DFT results

formula  space group  case  functional  remark  result
amorphous In-Ga oxide (In:Ga = 2:1)  -  O atom (neighbours Ga at 1.89 Å (which has 4 O), Ga at 1.93 Å (4 O), In at 2.17 Å (5 O), In at 2.56 Å (5 O); 1.69 Å from the defect) at an O vacancy (charge +2; the missing O was bonded to 3 In and 1 Ga; nearest metals In at 2.1 Å, Ga at 2.1 Å, In at 2.4 Å, In at 2.7 Å and Ga at 3.1 Å)  r2SCAN  not checked against measurements; a learned potential made the glass; without the cell's charged background, about 0.2 eV higher per unit of positive charge; with the core hole its sign may differ  initial-state chemical shift of the O 1s binding energy from its mean in the defect-free film 1.27 eV; O 1s binding energy shift in the initial-state approximation, relative to the same atom without the defect 1.48 eV
MgF2 (110)  -  reaction Mg* + 2 F* + Ga(NMe2)3(g) → Mg vacancy + MgF(NMe2)(g) + GaF(NMe2)2(g) at a top Mg atom (originally bonded to 5 F), periodic surface cell, 1.58 nm² in area  HSE06-D3(BJ)//r²SCAN+rVV10  r2SCAN+rVV10 missed its lab check on which materials etch  overall ΔE per removed atom 6.64 eV
gas-phase silylation reaction Ga(CH3)3 + SiH4 → Ga(SiH3)(CH3)2 + CH4  -  -  r²SCAN-D4//ωB97X-D3(BJ)  not checked against measurements  enthalpy change from reactants to products at 298 K -29.8 kJ mol⁻¹
adsorbate-free buckled-dimer Si(100)-p(2×2) surface  -  one impact of a neutral 25 eV Ar atom, perpendicular incidence, nominal impact point 0.1 Å from the topmost Si, incidence axis 0.10 Å from Si in the top layer and 1.82 Å from Si 1.4 Å below that layer, Ts = 0 K, depth zero at the host's topmost atom and increasing into the bulk  r²SCAN molecular dynamics  one trajectory, not a mean  projectile depth at 57.2 fs -0.54 Å; projectile depth at 98.5 fs -0.19 Å; projectile depth at 182.1 fs 0.12 Å; projectile depth at 260.1 fs -0.27 Å; projectile depth at 323.1 fs -1.30 Å; projectile depth at 383.1 fs -2.47 Å
polar orthorhombic (Pca21) Hf0.5Zr0.5O2 with Si on 6.25% of the cation sites  -  (111) film at -1% biaxial strain, one quasi-random Hf15Zr15Si2O64 cell  r²SCAN+rVV10  -  average Bader charge of Si 3.30 e; average Bader charge of Hf 2.73 e; average Bader charge of Zr 2.69 e; average Bader charge of O -1.37 e
the aqueous equilibrium [La(OH)(H2O)7]²⁺ ⇌ [La(OH)2(H2O)5]⁺ + H2O + H⁺  -  -  ωB97M-V/C-PCM//B3LYP-D4 with no outer waters and a literature proton hydration energy  the same calculation in ωB97M-V/SMD missed its lab check  acidity constant pK_a at 25 °C 9.7
bare p(2×2) reconstruction of Ge(100), dimers buckled  -  reaction HfCl4 → HfCl3* + Cl* (dissociative adsorption), slab model with a 1.28 nm² lateral cell  r²SCAN+rVV10  -  change in activation energy on including ZPE, with the adsorbed state as the initial state 0.00 eV; zero-point energy correction to the transition-state energy relative to the separated reactants 0.02 eV; zero-point vibrational contribution to ΔE_ads in the pre-reaction state 0.02 eV; difference in zero-point energy between the product and the separated reactants (product minus reactants) 0.02 eV
clean RuAl(110) slab  -  S atom (bonded to 2 Ru and Al of the surface) of reacted H2S (split into S (on Al and Ru) and 2 × H (on Ru)), adsorbate coverage of 1.00 per nm²  r²SCAN on r²SCAN+rVV10 geometries  other products may be lower  atoms-in-molecules (AIM) charge on S in the ground state -0.74 e; QTAIM charge of S in the presence of the core hole, including the hole's charge -0.62 e; core-hole-induced increase in the adsorbate's Bader electron count (overestimates CT) 0.88
a shorted capacitor of wurtzite AlN (0001) between IrO2-ended SrIrO3(001) electrodes  -  8 cation planes thick, cubic perovskite SrIrO3 strained to fit the film, single domain, at the interface that the polarization points toward  r²SCAN+rVV10  not checked against measurements; an electrode reconstructed; an interface reacted  surface density of contacts between the film's Al and the electrode's O 12.0 per nm²; shortest Al(film)–O(electrode) distance 1.73 Å; interatomic distance averaged over Al(film)···O(electrode) contacts 1.84 Å; surface density of contacts between the film's N and the electrode's Ir 2.7 per nm²; shortest N(film)–Ir(electrode) distance 1.75 Å; interatomic distance averaged over N(film)···Ir(electrode) contacts 1.78 Å
antipolar orthorhombic (Pbca) Hf0.5Zr0.5O2 with Y on 6.25% of the cation sites and compensating vacancies on 1.56% of the O sites  -  clamped to the polar phase's (111) plane at -2% biaxial strain, in its own lowest orientation, one quasi-random Hf15Zr15Y2O63 cell  LDA  not checked against measurements  energy relative to the polar orthorhombic Pca2_1 film -11.8 meV per formula unit
α-Al2O3  -  Hg_Al, lowest formation energy configuration for each q  DD-r²SCAN  the supercell may bias an open shell's anisotropy; not checked against measurements  P_min (q = +1, EF at VBM), lowest principal value of the elastic dipole tensor Pij (P > 0 for expansion) 17.8 eV; elastic dipole P_mid (intermediate eigenvalue, positive for outward expansion of the crystal), charge +1, EF = VBM 17.8 eV; largest eigenvalue of the defect force-dipole tensor at charge +1, with the Fermi level at the valence band edge (positive when the defect expands the lattice) 23.0 eV
a-InZnO (In:Zn = 2:1)  -  O atom (bonded to 3 In; 3.59 Å from the defect) at interstitial H (charge +1; as a hydroxyl; nearest metals In at 2.6 Å, Zn at 2.6 Å, In at 2.7 Å, In at 3.1 Å and In at 3.2 Å)  LAK on r²SCAN geometries  such values missed their lab check; a learned potential made the glass; includes a lasting rearrangement of the glass  C_Q(¹⁷O) 3.70 MHz
isolated neutral Na–As diatomic system  -  lowest state found, E(AB) − E(A) − E(B)  scalar-relativistic MP2  not checked against measurements  pair potential V(r) at r = 0.5 Å 734.8 eV; pair potential V(r) at r = 0.6 Å 433.8 eV; pair potential V(r) at r = 0.7 Å 259.0 eV; pair potential V(r) at r = 0.8 Å 153.7 eV; pair potential V(r) at r = 0.9 Å 93.25 eV; pair potential V(r) at r = 1 Å 58.60 eV
amorphous SiBCN with 8% H (modelled as Si28B24N54C8H10)  -  reaction B-C + H2 → B-H + H-C of one molecule with one B-C bond, at one 1.57 Å bond picked as typical, with the attacked B bonded to 2 N and 1 C, and the leaving C to 2 B and 2 Si at angles of 108°, 113° and 114° to the bond, in the product  r²SCAN+rVV10  the glass is a bond-switching model  B–C distance for the scissile bond (attacked to departing atom) 2.87 Å; distance between the attacked B and the attacking H of the molecule 1.19 Å; d(H_attacking–H_transferred) 2.57 Å; separation between the departing carbon and the hydrogen being transferred 1.07 Å
isolated slab with 6 metal-atom layers built from bulk ferroelectric Pca21 HfO2 in the (001) orientation  -  c as the polar axis, 1×2 slab, 1 O²⁻ removed from the negative side and placed on the positive side in each 52 Å² cell  r²SCAN+rVV10  not checked against measurements; the k-mesh can miss a band edge  electron affinity from the bulk CBM at the positive polar surface 2.64 eV; electron affinity of the P− face measured from the bulk EC 3.16 eV
gas-phase reaction [Ta(NH2)5]2 → 2 Ta(NH2)5  -  -  a collision-limit estimate on ωB97M-V//PBE0-D3(BJ)  not checked against measurements  upper bound on log10(k∞/s⁻¹) at 200 °C 6.2; upper bound on log10(k∞/s⁻¹) at 300 °C 8.8; upper bound on log10(k∞/s⁻¹) at 400 °C 10.6
PtAl2  Fm-3m  off-center N on Pt's site  r²SCAN + defect scattering theory  not checked against measurements  dρ_0/dc (c → 0) 14.0 μΩ cm per at.%
phosphosilicate glass with one P to eight Si (modelled as Si32P4O74)  -  reaction P-O + NH3 → P-NH2 + H-O of one molecule with one P-O bond, at one 1.58 Å bond picked for a low transition state, with the attacked P bonded to 4 O, and the leaving O to 2 P at an angle of 132° to the bond  PBE0-D3(BJ) on r²SCAN+rVV10 geometries  barely checked against measurements; the glass is a bond-switching model; probably about 0.2 eV too low, to judge by coupled cluster on molecules  energy of the activated complex relative to the free gas and the bare glass 1.38 eV
an isolated pair of neutral H and Sn atoms  -  lowest electronic state found, relative to the separate atoms  scalar-relativistic Hartree-Fock  not checked against measurements  pair potential V(r) at r = 0.25 Å 661.9 eV; pair potential V(r) at r = 0.3 Å 448.9 eV; pair potential V(r) at r = 0.35 Å 311.1 eV; pair potential V(r) at r = 0.4 Å 219.9 eV; pair potential V(r) at r = 0.45 Å 158.9 eV; pair potential V(r) at r = 0.5 Å 117.3 eV
CH2CCCCH2 on the Sc/Si-terminated ScSi(010) surface (c < a < b setting)  -  -  optB88-vdW//rev-vdW-DF2  the same calculation in rev-vdW-DF2 missed its lab check  adsorption energy, with more negative values meaning stronger binding -3.44 eV; E_form using CH4 gas and H2 gas as references 5.58 eV
V_O–2Cl complex near the interface of a-Al2O3 on a-InGaZnO4  -  d_int = 0.2 Å (in a-InGaZnO4, from interface #1)  r2SCAN  one site in one model; not checked against measurements  binding energy of 2 Cl relative to free atoms (positive = bound), in charge state +1 before and after 3.81 eV; binding energy of 2 Cl relative to free atoms (positive = bound), in charge state 0 before and after 4.83 eV
zero-bias junction of w-Al0.67Sc0.33N(0001) with N-terminated VN(111) on both sides  -  thickness = 8 cation planes, lower-concentration cation in ordered zigzag chains, misfit strain applied to the rock-salt VN electrodes, abrupt interfaces and a single domain assumed  r²SCAN+rVV10  the same calculation in HSE06 missed its lab check; an electrode reconstructed; sensitive to spin  electron Schottky barrier height with polarization pointing away from the interface 2.29 eV; n-type SBH (polarization into the interface) 2.23 eV; hole Schottky barrier height with polarization pointing away from the interface 0.90 eV; φBp at the interface where P points from the film into the electrode 0.96 eV
1,3-dimethylimidazol-2-ylidene adsorbed on TiN(111), with a full layer of NH in the places of the next N  -  molecular adsorption, coverage 1.08 nm⁻²  r²SCAN+rVV10  an idealized termination  shortest nonbonded distance from C of the adsorbed species to H of the substrate surface 2.52 Å
one magnesium atom on an unsupported 1T-phase SnS2 monolayer with one sulfur vacancy on the upper side  -  -  r²SCAN+rVV10  this method missed its lab check; a lower state that displaces an atom of the sheet isn't counted  adsorption energy at the most stable site, relative to the isolated atom (positive = bound) 3.95 eV; adsorption energy at the most stable site relative to bulk Mg, negative if more stable than the bulk -2.14 eV; lowest-energy-site energy with respect to an adatom on the pristine monolayer -1.61 eV